TiTaNbC3 (P3m1, No. 156) / SevenNet-l3i5 (machine-learned potential) / volume 11.0 Å³ per atom
CdHgTe2 (P-4m2) / MACE-MPA-0 (machine-learned potential) / energy of formation -0.34 eV per atom